Simulation summary

monoclinic zirconium oxide, H-H pair (H$_{\mathrm{i}}$–H$_{\mathrm{i}}$), charge -1, spin 1/2, about C1 symmetry, nucleus: Zr with 7 O at 2.11 to 2.29 Å and 1 H at 2.40 Å, with the most spin; HSE06 (remark: hardly checked against measurements for such a metal; this charge is never the stable one; the orbital term is left out, and may be large; the isotropic part lacks core polarization); axial ⁹¹Zr hyperfine coupling b (A∥ = a + 2b) -10.7 MHz